We ran r2SCAN+U+rVV10 on Mn3Sb2O4I4 (space group Cmce) and found that its Mn-projected spin moment magnitude from a calculation with spin-orbit coupling is 4.03 μB. When Np2AuSb4 (space group P-4m2) is calculated with r2SCAN+rVV10, the density of states at the Fermi level is 0.59 per eV per atom.